Calculated properties

PET-MAD-S 1.6 (machine-learned potential) run on β-Zn2V2O7 (C2/m), (110) face, slab thickness = 10.1 Å finished: surface energy per unit area = 0.48 J/m^2
HSE06 hybrid DFT run on Al2CTe, (11-20) surface slab, about 7 Å thick, orientation given in the ordered crystal's axes, with sulfur in place of the outermost tellurium finished: computed band-gap energy = 1.82 eV
SCAN run on K3TaO8 (I-42m), neutral oxygen vacancy (VO) (5-fold site), 24 atoms per supercell, pure elements as reference (remark: doubtful: it includes the strain energy of another functional's geometry) finished: E_form = -0.03 eV
PBE0@PBE run on BaHgO2 (R-3m), (11-20) face, slab thickness = 8.4 Å finished: valence band maximum below the vacuum level = 5.88 eV
DFT-LDA run on HPbOCl (C2/m), sheet, 1 layer finished: valence band maximum below the vacuum level = 6.24 eV
DFT (PBE) run on HfZrO4 (Pban) (remark: doubtful) finished: m_h* (harmonic average over directions) = 1.355 mₑ
DFT (PBEsol) run on Fe2NiPt5 (I4/mmm) finished: E_form = -0.19 eV atom⁻¹
r2SCAN meta-GGA run on CsI, (001) film, about 12 Å thick, with Ag for the outermost Cs finished: electron affinity = 5.41 eV
DFT (PBE) run on LaY (R3m) finished: volume = 34.7 Å³/atom
DFT (PBEsol) run on Hf2NbMo3N6 (P-62m) finished: mean density of states in a window of roughly ±0.4 eV centred on E_F = 0.291 states/eV per atom, shear modulus (VRH average) = 204.2 GPa, Hill Young's modulus E_H = 507.5 GPa, highest phonon frequency at q = 0 for the cell used in the calculation = 602.0 cm^-1, NbMoN2–HfMoN2 mixing energy (P-6m2 endmembers as reference) = -14.06 meV per atom, VRH Poisson's ratio = 0.243
r2SCAN meta-GGA run on Pb3Sn2SSe4 (R3m), (11-20) surface, 6.4 Å film finished: valence band maximum below the vacuum level = 4.51 eV
MACE-MPA-0+D3(BJ) (machine-learned potential) run on TlGaSSe (P3m1), antimony incorporated on the selenium sublattice (SbSe) (next to 3 Ga), on 1 of 8 sublattice sites finished: energy of substitution = 1.44 eV
r2SCAN+rVV10 run on HfPtSSe3 (Pm), free-standing 2D crystal, layer number N = 1 finished: computed minimum direct band gap = 0.991 eV
DFT (PBEsol) run on TiNbO4 (Cmmm), (100) face, slab thickness = 13.1 Å (remark: doubtful: it includes the strain energy of another functional's geometry) finished: surface energy per unit area = 0.75 J/m^2
PET-OMAD-S (machine-learned potential) run on 2H-WS2, free-standing 2D crystal, layer number N = 1 (remark: doubtful: it includes the strain energy of another functional's geometry) finished: E_form = -0.90 eV atom⁻¹
DFT (PBE) run on CoB (Pnma), (001) face, slab thickness = 7.8 Å finished: surface energy per unit area = 3.09 J/m^2